Task: estimate the r²SCAN+rVV10 on r²SCAN geometries result for decohesion at a (101̄0) layer of carbon atoms substituting for nitrogen in aluminum nitride (AlN) [P6₃mc] (wurtzite, 1.62 C atoms/nm² (1 per 4 primitive surface cells), charge-neutral supercell, cleaved across an interlayer spacing of 1.79 Å, both faces terminated by Al and N) (remark: not checked against measurements).
Answer: change in the rigid work of separation per C atom (from the pure crystal's) -0.77 eV, peak traction (in rigid separation, estimated at r2SCAN's peak opening) 44.7 GPa and relative change in the peak traction (from the pure crystal's, estimated at r2SCAN's peak opening) -1.4 %

Task: estimate the r²SCAN+rVV10 on r²SCAN geometries result for decohesion at a (100) layer of interstitial carbon atoms in titanium nitride (TiN) [Fm3̄m] (2.79 C/nm² (1 per 4 in-plane primitive cells), charge-neutral cell, cleaved between planes 2.12 Å apart, Ti and N in the outermost layer of both faces) (remark: not checked against measurements).
Answer: change in the rigid work of separation per C atom (from the pure crystal's) -1.87 eV, peak traction (in rigid separation, estimated at r2SCAN's peak opening) 26.9 GPa and relative change in the peak traction (from the pure crystal's, estimated at r2SCAN's peak opening) -20.9 %

Task: estimate the r²SCAN+rVV10 on r²SCAN geometries result for decohesion at a (101̄0) layer of interstitial carbon atoms in tantalum nitride (TaN) [P6̄m2] (WC-type structure, 2.95 C per nm² or 1 per 4 primitive surface cells, neutral cell, cleaved between planes 1.70 Å apart, N-terminated on one side and Ta-terminated on the other) (remark: not checked against measurements; r2SCAN probably overstates the clean faces' magnetism).
Answer: change in the rigid work of separation per C atom (from the pure crystal's) -3.22 eV, peak traction (in rigid separation, estimated at r2SCAN's peak opening) 60.5 GPa and relative change in the peak traction (from the pure crystal's, estimated at r2SCAN's peak opening) -6.8 %